DFT results

We ran r²SCAN on Ba4AgAuO (Cmcm, no. 63) and found that its optical reflectivity R at 450 nm is 23 %, its optical reflectivity R at 550 nm is 38 %, its optical reflectivity R at 633 nm is 53 % and its optical reflectivity R at 650 nm is 53 %. When CaNiGe3 (Cmmm, no. 65) is calculated with r²SCAN, the optical reflectivity R at 450 nm is 48 %, the optical reflectivity R at 550 nm is 46 %, the optical reflectivity R at 633 nm is 46 % and the optical reflectivity R at 650 nm is 47 %. When Y4Ag2In5 (P2/m, no. 10) is calculated with r²SCAN, the optical reflectivity R at 450 nm is 50 %, the optical reflectivity R at 550 nm is 50 %, the optical reflectivity R at 633 nm is 50 % and the optical reflectivity R at 650 nm is 51 %. We ran r²SCAN on inverse Heusler Mn2NiAl and found that its optical reflectivity R at 450 nm is 46 %, its optical reflectivity R at 550 nm is 44 %, its optical reflectivity R at 633 nm is 44 % and its optical reflectivity R at 650 nm is 44 %. When Cu7Ag (C2/m, no. 12) is calculated with r²SCAN, the optical reflectivity R at 450 nm is 58 %, the optical reflectivity R at 550 nm is 67 %, the optical reflectivity R at 633 nm is 73 % and the optical reflectivity R at 650 nm is 75 %. We ran r²SCAN on Zr6PtC4 (Cmcm) and found that its optical reflectivity R at 450 nm is 41 %, its optical reflectivity R at 550 nm is 41 %, its optical reflectivity R at 633 nm is 43 % and its optical reflectivity R at 650 nm is 44 %. When Ag3TiTe4 (P-43m) is calculated with r2SCAN+rVV10, the optical reflectivity R at 450 nm is 22 %, the optical reflectivity R at 550 nm is 34 %, the optical reflectivity R at 633 nm is 30 % and the optical reflectivity R at 650 nm is 29 %. When Au2AgAl (P4/mmm, no. 123) is calculated with r²SCAN, the optical reflectivity R at 450 nm is 76 %, the optical reflectivity R at 550 nm is 83 %, the optical reflectivity R at 633 nm is 81 % and the optical reflectivity R at 650 nm is 80 %.